{"compound": "TaSn", "space_group": "P213", "system": "(001) surface, 10.8 Å film", "method": "PBEsol", "near-Fermi-level density of states (DOS, window half-width ≈ 0.2 eV) [states/eV per atom]": 0.483}
{"compound": "Ca4Sn2N", "system": "(001)-oriented film, thickness ≈ 7 Å, indices referred to the ordered cell, Sr substituted for the outermost Ca", "method": "HSE06", "near-Fermi-level density of states (DOS, window half-width ≈ 0.2 eV) [states/eV per atom]": 0.409}
{"compound": "AgCu6", "space_group": "Immm, #71", "method": "LDA (VWN)", "near-Fermi-level density of states (DOS, window half-width ≈ 0.2 eV) [states/eV per atom]": 0.279}
{"compound": "(10-10)-oriented ScV2B6 surface", "space_group": "P6/mmm, #191", "system": "film thickness 13.6 Å", "method": "PBEsol", "near-Fermi-level density of states (DOS, window half-width ≈ 0.2 eV) [states/eV per atom]": 0.294}
{"compound": "(100)-oriented CaFeIrP2 surface", "space_group": "I-4m2, #119", "system": "film thickness 5.8 Å", "method": "PBEsol", "near-Fermi-level density of states (DOS, window half-width ≈ 0.2 eV) [states/eV per atom]": 0.715}
{"compound": "Ti2NbZn", "space_group": "I4/mmm", "system": "(100) surface, 5.9 Å film", "method": "PBEsol", "near-Fermi-level density of states (DOS, window half-width ≈ 0.2 eV) [states/eV per atom]": 1.394}
{"compound": "CrMoCN", "space_group": "P3m1", "system": "(11-20) surface, 7.0 Å film", "method": "LDA", "near-Fermi-level density of states (DOS, window half-width ≈ 0.2 eV) [states/eV per atom]": 0.630}
{"compound": "Ta3NbP4", "space_group": "Imm2", "method": "r2SCAN", "near-Fermi-level density of states (DOS, window half-width ≈ 0.2 eV) [states/eV per atom]": 0.152}
{"compound": "(010)-oriented Tb2Mo3Si4 surface", "space_group": "P21/c, #14", "system": "film thickness 3.4 Å", "method": "r2SCAN", "near-Fermi-level density of states (DOS, window half-width ≈ 0.2 eV) [states/eV per atom]": 0.679, "spin polarisation in the vicinity of the Fermi level [%]": -28.04, "highest spin magnetic moment among all atomic sites [μ_B]": 5.971}
{"compound": "(10-10)-oriented Mg3IrCu2 surface", "space_group": "P-3m1, #164", "system": "film thickness 11.4 Å", "method": "PBEsol", "near-Fermi-level density of states (DOS, window half-width ≈ 0.2 eV) [states/eV per atom]": 0.373}
{"compound": "(100)-oriented Cs2RbNbOF5 surface", "space_group": "I4mm, #107", "system": "film thickness 9.9 Å", "method": "AM05", "remark": "doubtful: the average over energy may be far from the value at the Fermi level itself, and can even change the other way", "near-Fermi-level density of states (DOS, window half-width ≈ 0.2 eV) [states/eV per atom]": 0.529}
{"compound": "MoAl4", "space_group": "I4/m", "system": "(001) surface, 10.5 Å film", "method": "r²SCAN+SOC", "near-Fermi-level density of states (DOS, window half-width ≈ 0.2 eV) [states/eV per atom]": 0.446}
{"compound": "Mg3Y3IrZn2", "space_group": "P-62m, #189", "method": "mTASK", "near-Fermi-level density of states (DOS, window half-width ≈ 0.2 eV) [states/eV per atom]": 0.872}
{"compound": "(10-10)-oriented ZrTiN2 surface", "space_group": "P-3m1, #164", "system": "film thickness 6.3 Å", "method": "LDA", "remark": "doubtful", "near-Fermi-level density of states (DOS, window half-width ≈ 0.2 eV) [states/eV per atom]": 0.507}
{"compound": "(010)-oriented BaPtAuBi2 surface", "space_group": "P21/m, #11", "system": "film thickness 9.8 Å", "method": "HSE06", "near-Fermi-level density of states (DOS, window half-width ≈ 0.2 eV) [states/eV per atom]": 0.335}
{"compound": "(100)-oriented Nb2Ti3C5 surface", "space_group": "C2/m, #12", "system": "film thickness 13.3 Å", "method": "HSE06", "near-Fermi-level density of states (DOS, window half-width ≈ 0.2 eV) [states/eV per atom]": 0.215}
{"compound": "(110)-oriented WPd3Cu2 surface", "space_group": "P4/mmm, #123", "system": "film thickness 3.9 Å", "method": "PBEsol", "near-Fermi-level density of states (DOS, window half-width ≈ 0.2 eV) [states/eV per atom]": 0.723}
{"compound": "(100)-oriented SrAu2Zn2 surface", "space_group": "P4/nmm, #129", "system": "film thickness 6.8 Å", "method": "LDA", "remark": "doubtful: the k-mesh, or the interpolation on it, may be too coarse", "near-Fermi-level density of states (DOS, window half-width ≈ 0.2 eV) [states/eV per atom]": 0.339}
{"compound": "(100)-oriented HfPtPdCu surface", "space_group": "I-4m2, #119", "system": "film thickness 9.9 Å", "method": "LDA", "near-Fermi-level density of states (DOS, window half-width ≈ 0.2 eV) [states/eV per atom]": 0.683}
{"compound": "Pt3AuZn2", "space_group": "P4/mmm", "system": "(110) surface, 10.1 Å film", "method": "PBEsol", "remark": "doubtful", "near-Fermi-level density of states (DOS, window half-width ≈ 0.2 eV) [states/eV per atom]": 0.334}
{"compound": "(001)-oriented AuBiTe surface", "space_group": "P213, #198", "system": "film thickness 13.8 Å", "method": "r2SCAN", "near-Fermi-level density of states (DOS, window half-width ≈ 0.2 eV) [states/eV per atom]": 0.401}
{"compound": "(110)-oriented CoPtCu surface", "space_group": "P4mm, #99", "system": "film thickness 5.7 Å", "method": "r²SCAN+rVV10", "near-Fermi-level density of states (DOS, window half-width ≈ 0.2 eV) [states/eV per atom]": 0.758, "spin polarisation in the vicinity of the Fermi level [%]": -46.85, "highest spin magnetic moment among all atomic sites [μ_B]": 2.182}
{"compound": "(10-10)-oriented IrCu3 surface", "space_group": "P63/mmc, #194", "system": "film thickness 4.5 Å", "method": "HSE06", "near-Fermi-level density of states (DOS, window half-width ≈ 0.2 eV) [states/eV per atom]": 0.498}
{"compound": "(10-10)-oriented Mg3Y3CuGe2 surface", "space_group": "P-62m, #189", "system": "film thickness 18.6 Å", "method": "WC", "near-Fermi-level density of states (DOS, window half-width ≈ 0.2 eV) [states/eV per atom]": 0.402}